First-principles data

Q: What does TASK give for missing O atom with 2 H atoms added, near the boundary of amorphous Al2O3 on amorphous InGa3Zn2O8 (5.2 Å into the amorphous Al2O3 from interface 1) (remark: one site in one model; a metastable level in HSE06; the same calculation in HSE06 missed its lab check)?
A: The trap energy ET − EV for the +1/0 transition, with respect to the a-InGa3Zn2O8 valence band is 0.96 eV.

Q: What does HISS give for a Ga vacancy with added 2 H near the interface of amorphous HfO2 on amorphous InGa3Zn2O8 (3.0 Å into the amorphous InGa3Zn2O8 from interface 1) (remark: one site in one model; the passivant doesn't stay bonded at the defect; includes a wider rearrangement of the stack; an unsure charge correction; the same calculation in HSE06 missed its lab check)?
A: The trap energy ET − EV for the +2/-1 transition, with respect to the a-InGa3Zn2O8 valence band is 2.32 eV.